Computed values

| Formula | Case | Functional | Remark | Atomic-sphere magnetic moment of the Br at t = 138.26 fs [μB] |
|---|---|---|---|---|
| reconstructed clean monoclinic HfO2(001) after O → 2 Br replacement at a density of 0.9 per nm² | recoil ejection of Br from the surface, PKA: outermost Br with 1 Br–Hf bond to the surface, E_PKA = 6.005 eV, direction: outward normal, cell: 1.06 nm², temperature: 0 K, one trajectory | r2SCAN molecular dynamics | the fragment may still share charge with the slab where its flight was stopped | 0.29 |